RPBE predicts that Hf₂Ta₃WC₆ in Cm has a density of electronic states g(E) within roughly 0.4 eV on either side of the Fermi level of 0.317 states/eV per atom.

PBEsol predicts that W₂MoO₉ in P4/mmm has a ΔEf of -2.1 eV/atom.